Q: What does DFT (PBE) give for the orthorhombic OsRuB4 (110) surface [Pmm2] (slab thickness = 12.2 Å)?
A: The density of states within about 0.2 eV of the Fermi level is 0.299 states/eV per atom.

Q: What does DFT (r2SCAN) give for a neutral Si vacancy in fluorite-type NiSi2 (24-atom host supercell)?
A: The mean outward shift of the defect site's first shell of neighbours is 0.050 Å and the largest shift of a host atom is 0.058 Å.

Task: estimate the DFT (PBE) result for the (001) surface of CrB-type CaSi [Cmcm] (7.7 Å film).
Answer: density of states within about 0.2 eV of the Fermi level 0.488 states/eV per atom

Q: What does optB88-vdW give for a neutral O vacancy (site 2 of 3) in rhombohedral In2O3 [R3m] (oxygen-rich, 35 atoms/cell) (remark: doubtful: it includes the strain energy of another functional's geometry)?
A: The formation energy is 3.25 eV.

Task: estimate the PW91 result for orthorhombic HfSnO4 [Cmmm].
Answer: volume 12.9 Å³/atom

Q: What does rSCAN give for rhombohedral MoCoAl10 [R-3]?
A: The density of states within about 0.4 eV of the Fermi level is 0.454 states/eV per atom.

Q: What does DFT-LDA give for a 2D sheet of monoclinic ordered W0.5Mo0.5SSe [Cm] (1-layer slab)?
A: The ionization energy is 5.75 eV.

Task: estimate the DFT-LDA result for Pt6Li3Pd [Pm] (remark: doubtful: it includes the strain energy of another functional's geometry).
Answer: energy of mixing from Pt3Pd2 and Pt3Li2 in the R-3m structure -9.475 meV/atom

Task: estimate the PBE+D4 result for the (010) surface of Al4P2AsSb [Cm] (10.1 Å film) (remark: doubtful: it includes the strain energy of another functional's geometry).
Answer: surface energy 0.89 J/m2

Q: What does PBE+D3(BJ) give for Cl on the S site (site 4 of 7) in monoclinic ordered WVS3.5Se0.5 [Pm] (14.3% Cl doping)?
A: The lattice constant a is 5.483 Å, the lattice constant b is 3.158 Å, the lattice constant c is 11.99 Å, the mean distance from the doped site to its 3 nearest neighbours is 2.407 Å and the change in volume per atom is 0.174 %.

Task: estimate the DFT (PBE) result for a thin (0001)-oriented layer of Cu3Sn (around 8 angstroms thick, outermost tin swapped out for gallium).
Answer: work function 4.69 eV

Task: estimate the DFT (PBEsol) result for the rhombohedral CoPd (11-20) surface [R-3m] (slab thickness = 9.2 Å) (remark: doubtful).
Answer: spin polarisation near the Fermi level -69.05 %

Task: estimate the HSE06@PBE result for the monoclinic ordered Na0.5Li0.5YSe2 (010) surface [C2/m] (slab thickness = 10.1 Å).
Answer: ionization energy 5.20 eV

Task: estimate the vdW-DF-cx result for Sb on the Se site in hexagonal SnSSe [P63mc] (+1.6% biaxial strain in the (0001) plane (indexed on the ordered cell), 25% Sb doping).
Answer: calculated gap between filled and empty levels 0.000 eV

Q: What does WC give for the tetragonal TiNbO4 (100) surface [I-4m2] (slab thickness = 3.9 Å)?
A: The work function is 3.91 eV.

Task: estimate the DFT (PBEsol) result for a neutral I vacancy (next to 1 Cd and 2 Mg) in a sheet of ordered Mg0.5Cd0.5I2 (36-atom host supercell).
Answer: work function 3.64 eV

Task: estimate the DFT-LDA result for Si on the Al site (site 2 of 3) in rhombohedral ordered In0.5Al1.5O3 [R3] (1 in every 12 substituted).
Answer: calculated widest gap near the Fermi level 3.403 eV and calculated gap between filled and empty levels 0.000 eV

Task: estimate the DFT (r2SCAN) result for Bi on the Mo site in rhombohedral LiMoC2 [R-3m] (1 in every 7 substituted) (remark: doubtful: the cells may differ in a second way, such as a distortion that only some of them made, so their differences needn't come from the stated change).
Answer: density of states within about 0.4 eV of the Fermi level 0.479 states/eV per atom

Q: What does DFT-LDA give for Ag substituting for Sn in PbSnSTe [R3m] (1 in 7) (remark: doubtful)?
A: The substitution energy is 0.97 eV.

Q: What does SevenNet-l3i5+D3(BJ) (machine-learned potential) give for monoclinic In2HfSiO7 [Cm]?
A: The volume is 13.7 Å³/atom.

Task: estimate the DFT (PBE) result for Co3Ag3Cu3InPd2 [P3m1].
Answer: net magnetic moment 0.41 μB/atom

Q: What does HSE06@PBE give for orthorhombic ordered Ga0.8Al0.2As [Imm2]?
A: The calculated band gap is 1.48 eV.
When Ga0.8Al0.2As (alloy, F-43m) is measured, the band gap is 1.76 eV (film, low temperature, -400 mV bias, photocurrent onset).

Task: estimate the PET-MAD-S 1.6+D3(BJ) (machine-learned potential) result for Mg2AsBr [R3m].
Answer: shear modulus (Hill average) 13.63 GPa, Young's modulus (Hill average) 35.76 GPa, elastic constant C11 64.82 GPa, elastic constant C12 35.39 GPa, elastic constant C13 12.98 GPa and elastic constant C33 45.49 GPa

Task: estimate the DFT (PBE) result for the (110) surface of HfZrN2 [P4/mmm] (4.6 Å film).
Answer: density of states within about 0.2 eV of the Fermi level 0.626 states/eV per atom